Simulation summary

uranium iron sulfide UFeS3 [Cmcm, orthorhombic]
functional: SevenNet-0 (machine-learned potential)
mean atomic volume: 16.5 Å^3/atom